Cd4ZnGa (space group P4/mmm) by DFT-r2SCAN -> ΔH<sub>f</sub> 0.09 eV/atom
Cu2Ga4As2SeS3 (space group C2) by DFT-PBEsol -> calculated E<sub>gap</sub> 0.00 eV
GaVO<sub>4</sub> (gallium vanadate) (space group Fd-3m) by DFT-r2SCAN (remark: without LO-TO splitting) -> top zone-centre optical mode 990 1/cm
pyrite-type platinum diantimonide (space group Pa-3), biaxial ε<sub>∥</sub> = -2.25%, (001) plane by LAK -> D(E) averaged from about 0.4 eV below to about 0.4 eV above E<sub>F</sub> 0.104 states/eV per atom
Li<sub>3</sub>Rb<sub>2</sub>I<sub>5</sub> (space group C2/m) by DFT-r2SCAN -> electron effective mass m* 0.32 m₀
Rb2MgGeTe4 (space group I-42m), +0.8% biaxial strain in the (100) plane by DFT-HSE06 -> calculated E<sub>gap</sub> 1.63 eV
K<sub>6</sub>B<sub>2</sub>AsP<sub>3</sub> (space group P1) by DFT-r2SCAN -> unit-cell edge length a 6.472 Å, lattice parameter b 6.490 Å, cell length c 9.063 Å, density ρ 1.989 g/cm3, average distance from each atom to its closest neighbor 2.462 Å, mean shortest distance from P to any other atom 1.768 Å
V<sub>2</sub>CdZnCu<sub>2</sub>O<sub>8</sub> (space group C2/m), biaxial ε<sub>∥</sub> = +1.5%, (001) plane by DFT-PBEsol -> static dielectric constant κ 17.7
IrRuSrAs<sub>2</sub> (space group I-4m2) by DFT (LDA) -> mean atomic volume 19.2 Å³ per atom
Sr<sub>3</sub>CaS<sub>4</sub> (space group Cmmm) by AFQMC -> E<sub>coh</sub> 4.838 eV/atom
VTi<sub>2</sub>CN<sub>2</sub> (space group Cm) by PET-OMat-S (machine-learned potential) -> ΔH<sub>f</sub> -0.99 eV/atom
Ir<sub>4</sub>Sb<sub>4</sub>Se<sub>3</sub>S (space group R3), at the lattice parameters of Ir<sub>4</sub>Bi<sub>4</sub>Se<sub>3</sub>S by DFT-HSE06 -> lowest zone-centre optic mode frequency (negative when imaginary) 100.8 1/cm
K2HgSiSe4 (space group I-42m), +1.2% uniaxial strain along [001] by DFT-PBEsol -> lowest zone-centre optic mode frequency (negative when imaginary) 37.85 1/cm, mean clamped-ion dielectric constant 5.990, polarization-averaged long-wavelength refractive index 2.447, signed birefringence (n<sub>ε</sub> − n<sub>ω</sub>) 0.501
Cu3Au-type Ni<sub>3</sub>Mn, biaxial ε<sub>∥</sub> = +1.6%, (001) plane by MEAM (force field) -> strain energy 3.584 meV/atom, mean in-plane stress σ<sub>∥</sub> (positive = tensile) 3.116 GPa
BeMg3STe3 (space group R3m) by DFT-PBEsol -> mean atomic volume 27.4 Å³ per atom
KBiSTe (space group R3m) by vdW-DF3-opt2 -> calculated E<sub>gap</sub> 1.39 eV